Task: estimate the DFT-PBEsol result for K3AgAu2Cl6 in C2/m.
Answer: mass per unit volume 3.083 g cm⁻³, mean nearest-neighbor separation 2.475 Å, unit-cell parameter a 8.491 Å, b-axis lattice constant 14.56 Å, c 7.735 Å and β angle of the conventional unit cell 110.4 °

Task: estimate the DFT (LDA) result for LaYSc2Ge2O10 in C2.
Answer: volume 12.5 Å³ per atom

Task: estimate the DFT-PBEsol result for NbCo4Ga in F-43m.
Answer: lowest optical-branch frequency at the BZ center (negative for an imaginary mode) -59.13 cm-1

Q: What does DFT-HSE06 give for Rh2NiAl3 in P4/mmm?
A: The formation energy per atom is -1.13 eV/atom.

Task: estimate the DFT-PBEsol result for Hf4Nb4MgIn in Cmmm.
Answer: formation energy per atom -0.06 eV/atom

Task: estimate the HISS result for Mg2Li in C2/c.
Answer: calculated VBM–CBM gap 0.00 eV

Task: estimate the DFT-r2SCAN result for Ta2O5 in Pmmn (+0.8% biaxial strain parallel to (100)).
Answer: highest zone-center phonon frequency of the computed cell 986.6 cm-1, energy difference ΔE with respect to the unstrained lattice 2.033 meV/atom and mean in-plane stress σ∥ (positive = tensile) 2.900 GPa

Q: What does DD-r2SCANH give for GaN (+3% shear, axes [0001] and [1-100])?
A: The calculated VBM–CBM gap is 3.47 eV.
In experiments on unstrained GaN (wurtzite, P63mc), the band gap is 3.4 eV (at Γ).

Q: What does rMS-RPBEl give for TaMo3 in Fm-3m?
A: The formation energy per atom is -0.12 eV/atom.

Q: What does DFT-HSE06 give for CaLa2ZrO6 in R-3?
A: The calculated VBM–CBM gap is 5.98 eV.

Task: estimate the r2SCAN+rVV10 result for CaO.
Answer: mass per unit volume 3.410 g cm⁻³, mean nearest-neighbor separation 2.390 Å, unit-cell parameter a 4.780 Å and average nearest-neighbor distance at the 4-coordinate Ca site 2.390 Å
As measured, CaO (Fm-3m) has a density of 3300 kg/m³ (cubic, 293 K) and a = 4.81 Å (cubic, powder, 298 K, X-ray diffraction).

Q: What does vdW-DF3-opt2 give for double perovskite Ba2ScNbO6?
A: The volume is 14.0 Å³ per atom.

Task: estimate the DFT-PBEsol result for M'-YTaO4 in P2/c (+2% biaxial strain parallel to (100)) (remark: without LO-TO splitting).
Answer: maximum zone-center phonon frequency (no LO-TO splitting) 796 cm-1
Experiment gives unstrained YTaO4 (M' (modified monoclinic), P2/c) a highest zone-centre phonon of 818 cm⁻¹ (powder, Raman-active modes only, Raman spectroscopy).

Task: estimate the DFT-PBEsol result for Mg2Hg5Te7 in R3m.
Answer: B0 40 GPa

Q: What does DFT-HSE06 give for Ba2AlTaO6 in Fm-3m (at 5 GPa)?
A: The calculated VBM–CBM gap is 4.82 eV.

Q: What does r2SCAN-L give for Pd2AuIn in P4/mmm?
A: The density of states within about 0.2 eV of the Fermi energy is 0.175 states/eV per atom and the average Fermi velocity is 5.867 10⁵ m/s.

Task: estimate the DFT-PBEsol result for LaY3In4S12 in Pm.
Answer: formation energy per atom -1.35 eV/atom

Q: What does DFT-r2SCAN give for Ag2FeInO4 in C2/m?
A: The formation energy per atom is -1.15 eV/atom.

Task: estimate the DFT-HSE06 result for NiGa in Cmcm (lattice parameters set to NbGa values).
Answer: density of states within about 0.2 eV of the Fermi energy 0.333 states/eV per atom and average Fermi velocity 7.549 10⁵ m/s

Q: What does TASK give for ordered In0.25Ga0.25Al0.5P0.75Sb0.25 in Cm?
A: The effective mass of electrons is 0.28 m₀.

Q: What does PET-MAD-S 1.6 (machine-learned potential) give for ordered SiTe1.5S0.5 in C2?
A: The volume is 31.3 Å³ per atom.

Q: What does PET-OMat-S (machine-learned potential) give for Ba2Ir2RhAuB4 in C222?
A: The B0 is 93 GPa.

Q: What does DFT-r2SCAN give for NbRuRhPt in Pmmm?
A: The formation energy per atom is -0.56 eV/atom.

Task: estimate the PET-OMat-S (machine-learned potential) result for CaBeZn2S4 in P3m1.
Answer: lowest optical-branch frequency at the BZ center (negative for an imaginary mode) 24.88 cm-1